{"compound": "Hg4Zn3Se2Te5", "space_group": "R3m", "method": "PET-OMAD-S (machine-learned potential)", "VRH shear modulus G [GPa]": 15.18, "E_VRH [GPa]": 40.98, "elastic stiffness constant C11 [GPa]": 67.18, "elastic stiffness constant C12 [GPa]": 32.98, "elastic stiffness constant C13 [GPa]": 32.35, "elastic stiffness constant C33 [GPa]": 81.73}
{"compound": "ordered Sn0.1Ge0.3Si0.6", "space_group": "R3m", "method": "r²SCAN+SOC", "ΔHf [eV atom⁻¹]": 0.07}
{"compound": "Ni3In", "space_group": "Pm-3m", "system": "-1.2% uniaxial strain along [001]", "method": "WC", "net magnetization [Bohr magnetons per atom]": 0.17}
{"compound": "Sr2Cu2Ga", "space_group": "Immm", "method": "PET-OMAD-S (machine-learned potential)", "cell volume per atom [Å³ per atom]": 23.4}
{"compound": "2H-YCuO2", "space_group": "P63/mmc", "system": "ε_biax = +1% in the (0001) plane", "method": "r2SCAN meta-GGA", "cell volume per atom [Å³ per atom]": 15.5}
{"compound": "Sr2AuP", "space_group": "R3m", "system": "on the lattice of Ba2AuP", "method": "MS2", "calculated minimum vertical band gap [eV]": 0.916}
{"compound": "HfNi2Ge", "space_group": "P63/mmc", "method": "HSE06 hybrid DFT", "remark": "doubtful: it includes the strain energy of another functional's geometry", "ΔHf [eV atom⁻¹]": -0.66}
{"compound": "Cu2Ga", "space_group": "P-3m1", "method": "r2SCAN meta-GGA", "ΔHf [eV atom⁻¹]": -0.08}
{"compound": "ordered Zn0.25Hg0.75Te", "space_group": "Amm2", "method": "r²SCAN+rVV10", "calculated bandgap energy [eV]": 0.00}
{"compound": "Sr2Ga2Si2PN5", "space_group": "P1", "method": "DFT (PBEsol)", "polycrystalline shear wave velocity [km/s]": 3.808, "Debye temperature from elastic constants [K]": 523.3}
{"compound": "Ba3CaSe4", "space_group": "P4/mmm", "method": "DD-RSH-CAM", "calculated bandgap energy [eV]": 3.39}
{"compound": "BaSrSeSO8", "space_group": "P3m1", "system": "ε_biax = -1% in the (10-10) plane", "method": "r2SCAN meta-GGA", "strain energy [meV/atom]": 0.619, "direction-averaged in-plane stress σip (positive for tension) [GPa]": -0.613}
{"compound": "Mg6In2N", "space_group": "Fm-3m", "method": "HSE06 hybrid DFT", "remark": "doubtful", "density of states within about 0.2 eV of the Fermi energy [states/eV per atom]": 0.351}
{"compound": "alpha-aluminum fluoride", "space_group": "R-3c", "method": "r2SCAN meta-GGA", "VRH shear modulus G [GPa]": 70.38, "E_VRH [GPa]": 140.1, "elastic stiffness constant C11 [GPa]": 121.5, "elastic stiffness constant C12 [GPa]": -45.04, "elastic stiffness constant C13 [GPa]": 35.93, "elastic stiffness constant C33 [GPa]": 193.0}
{"compound": "LiCuGa2Se4", "space_group": "I-4", "method": "vdW-DF", "bulk modulus B0 [GPa]": 38}
{"compound": "VPt4", "space_group": "I4/m", "method": "HSE06 hybrid DFT", "cell volume per atom [Å³ per atom]": 14.6}
{"compound": "ScPtP", "space_group": "F-43m", "method": "WC", "remark": "without LO-TO splitting", "highest optical phonon frequency at Γ [cm-1]": 276}
{"compound": "CsCl-type TiRu", "system": "-1.5% uniaxial deformation along [111]", "method": "DFT (PBEsol)", "remark": "without LO-TO splitting", "highest optical phonon frequency at Γ [cm-1]": 240}
{"compound": "TlAlNP", "space_group": "Pmc21", "method": "DFT (PBEsol)", "VRH shear modulus G [GPa]": 40.82, "E_VRH [GPa]": 107.1, "Poisson's ratio (Voigt–Reuss–Hill average)": 0.312, "polycrystalline P-wave velocity [km/s]": 4.846, "polycrystalline shear wave velocity [km/s]": 2.534, "Debye temperature from elastic constants [K]": 321.8}
{"compound": "ordered PbBrI0.75Cl0.25", "space_group": "Cm", "method": "PET-OMAD-S (machine-learned potential)", "remark": "doubtful: it includes the strain energy of another functional's geometry", "ΔHf [eV atom⁻¹]": -0.93}
{"compound": "Hf8Rh2AgAu", "space_group": "I4/mmm", "system": "-3% (110) biaxial strain, out-of-plane dimension fixed", "method": "DFT (PBEsol)", "remark": "without LO-TO splitting", "highest optical phonon frequency at Γ [cm-1]": 191}
{"compound": "BaHfSe3", "space_group": "R-3c", "method": "MACE-MPA-0 (machine-learned potential)", "lowest Γ-point phonon frequency excluding acoustic modes (imaginary reported as negative) [cm-1]": 11.40}
{"compound": "Sr3Lu2Ag2O5Se2", "space_group": "I4/mmm", "system": "with the lattice vectors of Sr3Sc2Ag2O5Se2", "method": "DFT (PBEsol)", "remark": "without LO-TO splitting", "highest optical phonon frequency at Γ [cm-1]": 735}
{"compound": "InB4N5", "space_group": "I-4m2", "method": "HSE06 hybrid DFT", "remark": "doubtful", "directional harmonic mean hole mass ⟨1/mh*⟩⁻¹ [m_0]": 0.918}